Compound; Symmetry; System; Functional; Remark; Result
C4 Mo1 Ta3; Pm3̄m; -; AM05; -; "density of states within about 0.2 eV of the Fermi level 0.391 states/eV per atom; shear modulus (Hill average) 227.3 GPa; Young's modulus (Hill average) 560.7 GPa; elastic constant C11 789.2 GPa; elastic constant C12 131.1 GPa; elastic constant C44 176.8 GPa"
Hf1 P4 W2 Zr1; Pmm2; biaxial ε_∥ = -1.5%, (010) plane; DFT (PBE); doubtful; density of states within about 0.2 eV of the Fermi level 0.133 states/eV per atom